Task: estimate the HSE06+D3(BJ) result for triclinic CuC2NH2Br in P-1 (ε_biax = -2.4% in the (010) plane) (remark: without LO-TO splitting).
Answer: ω_max(Γ) 3227 cm-1

Q: What does SG4 give for cubic MgPtCuGa in F-43m (remark: without LO-TO splitting)?
A: The ω_max(Γ) is 301 cm-1.